First-principles data

* hexagonal RhTe₄Zr [P6₃/mmc, #194]: r2SCAN+rVV10 density 6.98 g/cm³, energy above competing phases 109 meV/atom, cohesive energy 4.30 eV/atom, states at Fermi level 0.54 per eV per atom
* monoclinic AlNi₃Sn [P2/m, #10]: r²SCAN density 8.04 g/cm³, energy above competing phases 30 meV/atom, cohesive energy 4.53 eV/atom, states at Fermi level 0.52 per eV per atom
* hexagonal Bi₅Ta₃ [P6/mmm, #191]: r2SCAN+rVV10 density 11.88 g/cm³, energy above competing phases 253 meV/atom, cohesive energy 4.47 eV/atom, states at Fermi level 0.41 per eV per atom
* tetragonal InMgPdSb₃ [P4/nmm, #129]: r2SCAN+rVV10 density 7.08 g/cm³, energy above competing phases 201 meV/atom, cohesive energy 3.08 eV/atom, states at Fermi level 0.32 per eV per atom
* Sc5MgSi [C2/c]: r²SCAN density 2.84 g/cm³, energy above competing phases 120 meV/atom, cohesive energy 3.99 eV/atom, states at Fermi level 0.94 per eV per atom
* orthorhombic Cr₂CsO₆Os [Cmcm, #63]: r2SCAN+U density 5.29 g/cm³, energy above competing phases 13 meV/atom
* rhombohedral BBe₁₃Fe₂ [R3̄m, #166]: r²SCAN density 3.14 g/cm³, cohesive energy 4.13 eV/atom, states at Fermi level 0.099 per eV per atom
* monoclinic InS₂Sc [P2₁/m, #11]: r2SCAN+rVV10 density 3.97 g/cm³, cohesive energy 4.77 eV/atom
* trigonal Al₂HfSe₅ [P3m1, #156]: r2SCAN+rVV10 density 5.45 g/cm³, energy above competing phases 19 meV/atom, cohesive energy 4.64 eV/atom
* triclinic Bi₂CrS₄ [P1̄, #2]: r2SCAN+rVV10 density 6.38 g/cm³, energy above competing phases 56 meV/atom, cohesive energy 3.62 eV/atom, states at Fermi level 0.14 per eV per atom
* orthorhombic AsHgNa [Pnma, #62]: r2SCAN+rVV10 density 7.29 g/cm³, energy above competing phases 14 meV/atom, cohesive energy 1.97 eV/atom, states at Fermi level 0.05 per eV per atom
* norbergite-type BFe₃O₆: r2SCAN+U density 4.74 g/cm³, energy above competing phases 3 meV/atom
* triclinic Au₄MoTe₄ [P1, #1]: r2SCAN+rVV10 density 10.90 g/cm³, energy above competing phases 85 meV/atom, cohesive energy 3.53 eV/atom, states at Fermi level 0.26 per eV per atom
* triclinic BGaNa₂O₄ [P1̄, #2]: r²SCAN density 3.61 g/cm³, cohesive energy 5.01 eV/atom
* ZnSi2Bi2 [P-1]: r2SCAN+rVV10 density 7.09 g/cm³, energy above competing phases 69 meV/atom, cohesive energy 3.21 eV/atom, states at Fermi level 0.15 per eV per atom
* orthorhombic NpPd₂Sb [Pnma, #62]: r2SCAN+rVV10 density 11.68 g/cm³, energy above competing phases 42 meV/atom, states at Fermi level 0.28 per eV per atom
* triclinic LaMo₂N₆Y [P1, #1]: r²SCAN density 5.08 g/cm³, energy above competing phases 29 meV/atom, cohesive energy 5.88 eV/atom
* triclinic B₂BiSe₆ [P1̄, #2]: r2SCAN+rVV10 density 4.68 g/cm³, energy above competing phases 38 meV/atom, cohesive energy 3.68 eV/atom
* monoclinic In₂SbSe₅ [C2/m, #12]: r2SCAN+rVV10 density 5.44 g/cm³, energy above competing phases 103 meV/atom, cohesive energy 3.11 eV/atom, states at Fermi level 0.15 per eV per atom
* orthorhombic GeS₃ [C222₁, #20]: r2SCAN+rVV10 density 2.91 g/cm³, energy above competing phases 28 meV/atom, cohesive energy 3.59 eV/atom [experiment: GeS3 (amorphous): density 2.5 g/cm³]
* monoclinic Al₃LaTe₆ [C2/c, #15]: r2SCAN+rVV10 density 4.94 g/cm³, energy above competing phases 10 meV/atom, cohesive energy 3.90 eV/atom
* Ba2CuTaTe5 [C2/m]: r²SCAN density 6.22 g/cm³, energy above competing phases 73 meV/atom, cohesive energy 4.09 eV/atom, states at Fermi level 0.28 per eV per atom
* ScNbSe4 [C2/m]: r2SCAN+rVV10 density 5.44 g/cm³, energy above competing phases 111 meV/atom, cohesive energy 4.86 eV/atom, states at Fermi level 0.33 per eV per atom
* HgGeMoBr6 [P-1]: r2SCAN+rVV10 density 5.04 g/cm³, energy above competing phases 26 meV/atom, cohesive energy 2.81 eV/atom
* orthorhombic AsB₆ [Cmce, #64]: r2SCAN+rVV10 density 3.42 g/cm³, energy above competing phases -179 meV/atom, cohesive energy 6.05 eV/atom [experiment: AsB6 (rhombohedral, R-3m): density 3.58 g/cm³]
* tetragonal Al₂S₄Ti [P4₁22, #91], without spin polarization: r2SCAN+rVV10 density 3.05 g/cm³, cohesive energy 4.81 eV/atom, states at Fermi level 0.426 per eV per atom
* monoclinic Au₃LaNi₂Sb₄ [Pm, #6]: r2SCAN+rVV10 density 10.64 g/cm³, energy above competing phases 95 meV/atom, cohesive energy 4.05 eV/atom, states at Fermi level 0.37 per eV per atom
* tetragonal GeY₂ [I4/mcm, #140]: r²SCAN density 5.30 g/cm³, energy above competing phases 130 meV/atom, cohesive energy 4.73 eV/atom, states at Fermi level 0.59 per eV per atom
* zinc-blende ClCu: r²SCAN density 4.28 g/cm³, cohesive energy 3.15 eV/atom [experiment: density 4.14 g/cm³ (cubic, 298 K), cohesive energy 143 kcal/mol (four-coordinate structure)]
* tetragonal Hf₃Tc₃W₃Zn [P4mm, #99]: r²SCAN density 14.45 g/cm³, energy above competing phases 46 meV/atom, cohesive energy 6.62 eV/atom, states at Fermi level 0.48 per eV per atom
* Ir2PdGe [I4/mcm]: r²SCAN density 16.16 g/cm³, energy above competing phases 116 meV/atom, cohesive energy 5.72 eV/atom, states at Fermi level 0.61 per eV per atom
* V3Mn4Ga [R3]: r²SCAN density 6.69 g/cm³, energy above competing phases 111 meV/atom, cohesive energy 3.89 eV/atom, states at Fermi level 0.60 per eV per atom